Simulation summary

LaAuAsH (space group P3m1), (11-20) surface, 8.7 Å film | HSE (remark: doubtful: it includes the strain energy of another functional's geometry) | surface energy σ: 0.7 J m-2
PtHfSi2 (space group Pmn21, #31), (010) surface, slab thickness = 17.1 Å | r²SCAN | surface energy σ: 1.9 J m-2
Mo3Hf2Ge4 (space group P21/c, #14), (010) surface, slab thickness = 10.2 Å | r2SCAN+D3(BJ) | surface energy σ: 2.2 J m-2
Bi2HgSn2 (space group P4/mbm, #127), (100) surface, slab thickness = 8.6 Å | MACE-MPA-0 (machine-learned potential) | surface energy σ: 0.2 J m-2
Al5Pd2Ba (space group Immm, #71), (010) surface, slab thickness = 18.3 Å | PET-MAD-S 1.6 (machine-learned potential) | surface energy σ: 1.2 J m-2
Ga3AuSc4 (space group P4/mmm, #123), (110) surface, slab thickness = 9.4 Å | HSE (remark: doubtful: it includes the strain energy of another functional's geometry) | surface energy σ: 1.2 J m-2
Al3PtY3Ge2 (space group P-62m, #189), (10-10) surface, slab thickness = 6.0 Å | HISS+SOC (remark: doubtful: it includes the strain energy of another functional's geometry) | surface energy σ: 1.2 J m-2
Al4Ir2Mn (space group R-3m, #166), (0001) surface, slab thickness = 20.1 Å | MACE-MPA-0 (machine-learned potential) | surface energy σ: 1.6 J m-2